DFT results

[r2SCAN] SrNi2Ge (space group P63/mmc), (10-11) surface, ending in half a plane of Ge over Ni: WF = 3.73 eV
[r2SCAN] Ga4NiY (100) (space group Cmcm), terminated by Ga4NiY over Ga4NiY: WF = 4.21 eV
[r²SCAN+rVV10] Bi3S4 (40-1) (space group C2/m), terminated by half a plane of Bi over S: WF = 4.22 eV
[r2SCAN] Pd2NdSi2 (101) (space group I4/mmm), terminated by Pd over Si: WF = 4.88 eV
[r2SCAN] NiPS (210) (space group P213), terminated by S (out of PS) over Ni, P (out of PS) and PS: WF = 5.25 eV
[r2SCAN] simple cubic barium bismuthate (100), terminated by BiO2 over BaO: WF = 4.64 eV
[r2SCAN] Ag3Ca5 (001) (space group I4/mcm), terminated by half a plane of Ag over 2 Ca: WF = 3.06 eV
[r2SCAN] Ru2BiO7 (011) (space group I212121), terminated by half a plane of O over O: WF = 6.15 eV
[r2SCAN] AlGaV4N2 (10-10) (space group P-6m2), terminated by Al (out of V2Al) over 2 V (out of V2Ga) and 2 N: WF = 3.96 eV
[r2SCAN] Mn2Ge (space group P63/mmc), (10-10) surface, ending in half a plane of MnGe over 2 Mn: WF = 4.38 eV
[r2SCAN] IrF3 (space group R-3c), (0001) surface, ending in half a plane of Ir over 3 F: WF = 7.10 eV
[r²SCAN+rVV10] CdYbNa2Sb2 (011) (space group Pmc21), terminated by Na over Yb: WF = 2.34 eV
[r²SCAN+rVV10] AgTe3 (110) (space group Im-3m), terminated by half a plane of Te over AgTe: WF = 4.79 eV
[r2SCAN] Nb6O (001) (space group C2/m), terminated by half a plane of O over 2 Nb: WF = 4.34 eV
[r2SCAN] Hf2Zn (space group I4/mmm), (103) surface, ending in Hf2Zn over Hf2Zn: WF = 4.36 eV
[r2SCAN] SnAl3Ga2Ba5 (0001) (space group P-6m2), terminated by BaSn over Ba: WF = 2.79 eV